DFT results

When LaInBi2 (space group P6/mmm) is calculated with MACE-MPA-0 (machine-learned potential) (remark: without LO-TO splitting), the highest zone-center phonon frequency is 177 cm-1.
When ZnHg6Te7 (space group R3m) is calculated with PET-OMAD-S (machine-learned potential) (remark: without LO-TO splitting), the highest zone-center phonon frequency is 179 cm-1.
When SrB6 (space group Pm-3m) (-2.25% uniaxial strain along [110], other dimensions held) is calculated with PET-OMat-S (machine-learned potential) (remark: without LO-TO splitting), the highest zone-center phonon frequency is 1229 cm-1.
When CrCo2NiN (space group P4/mmm) is calculated with SevenNet-l3i5 (machine-learned potential) (remark: without LO-TO splitting), the highest zone-center phonon frequency is 641 cm-1.